Simulation summary

rhombohedral HfZr5NbN7 (space group R3m, #160), neutral missing N atom (site 3 of 7), 42-atom supercell by r2SCAN => density of electronic states g(E) within roughly 0.4 eV on either side of the Fermi level 0.314 states/eV per atom